Calculated properties

We ran DFT-r2SCAN on the bismuth iridium oxide Bi4Ir6O19 in I23, No. 197 and found that its mean Bi on-site force constant is 76 N/m, its mean Ir on-site force constant is 622 N/m and its mean O on-site force constant is 212 N/m.
We ran r2SCAN+rVV10 and r2SCAN on Zn2Sn2Sb3P in C2, No. 5 and found that its maximum thickness-shear-mode (TSM) coupling coefficient k² is 0.2 %, its maximum effective transverse piezoelectric coefficient e_31,f is 0.14 C/m² and its maximum energy harvesting figure of merit is 0.1 GPa.
We ran DFT-r2SCAN on the bismuth iridium oxide Bi3IrO7 in Cmcm, No. 63 and found that its percent change in lattice parameter a per 1% change in volume is 0.36, its axial strain ε_b (%) at a volume strain of 1% is 0.36 and its Δc/c_0 in percent at a ΔV/V_0 of 1% is 0.28.
We ran DFT-r2SCAN on the sodium rhenium nitride Na4ReN3 in Cc, No. 9 and found that its E_f is -0.4 eV atom⁻¹.
We ran DFT-r2SCAN on intermetallic Y3Zn11 in Immm, No. 71 and found that its ω_p (E ∥ a) is 5.2 eV, its b-axis plasma energy is 3.6 eV and its ħω_p,c is 3.7 eV.
When positive charge carriers (holes) in indium sulfide In2S3 in Imm2, No. 44 is calculated with HSE06 + SOC, the (S²σ/τ)_max at room temperature is 11 ×10¹⁰ W/(m K² s), the (S²σ/τ)_max at T = 600 K is 22 ×10¹⁰ W/(m K² s) and the (S²σ/τ)_max at T = 900 K is 30 ×10¹⁰ W/(m K² s).
When Ho2Si2O7 in Pnma (at 300 K) is calculated with DFT-r2SCAN, the 50% quantile of the κ_L-weighted phonon frequency distribution for a 100 nm grain size is 66 cm⁻¹ and the 90% quantile of the κ_L-weighted phonon frequency distribution for a 100 nm grain size is 169 cm⁻¹.
We ran DFT-r2SCAN on Rb2GeSi3O9 in P6_3/m, No. 176 and found that its average phonon frequency of the Rb atoms is 92 cm⁻¹, its average phonon frequency of the Ge atoms is 285 cm⁻¹, its average phonon frequency of the Si atoms is 597 cm⁻¹ and its average phonon frequency of the O atoms is 515 cm⁻¹.
We ran DFT-r2SCAN on zircon-type LuAsO4 and found that its Lu c-axis RMS displacement at 298 K is 0.057 Å, its root-mean-square displacement of lutetium perpendicular to the c axis at 298 K is 0.066 Å, its As c-axis RMS displacement at 298 K is 0.051 Å, its root-mean-square displacement of arsenic perpendicular to the c axis at 298 K is 0.064 Å, its O c-axis RMS displacement at 298 K is 0.074 Å and its root-mean-square displacement of oxygen perpendicular to the c axis at 298 K is 0.094 Å.
When positive charge carriers (holes) in ytterbium iodide YbI2 in P-3m1, No. 164 is calculated with HSE06 + SOC (remark: The holes are so heavy that they may hop rather than move in bands, which the calculation assumes), the 900 K Seebeck coefficient when doped to 1e+18 carriers per cubic centimeter is 933 μV/K, the 900 K Seebeck coefficient when doped to 1e+19 carriers per cubic centimeter is 735 μV/K, the 900 K Seebeck coefficient when doped to 1e+20 carriers per cubic centimeter is 536 μV/K and the 900 K Seebeck coefficient when doped to 1e+21 carriers per cubic centimeter is 337 μV/K.
We ran DFT-r2SCAN on the barium strontium gallium oxide BaSrGa4O8 in Imm2, No. 44 (remark: signs depend on the cell's orientation) and found that its 42 component of the linear electro-optic tensor r is -1.23 pm/V, its 13 component of the linear electro-optic tensor r is -1.18 pm/V, its 33 component of the linear electro-optic tensor r is 1.16 pm/V, its 51 component of the linear electro-optic tensor r is -1.07 pm/V and its 23 component of the linear electro-optic tensor r is -0.82 pm/V.
When hexagonal antiperovskite Ba3BiN is calculated with r2SCAN and r2SCAN+rVV10, the ε_s is 32.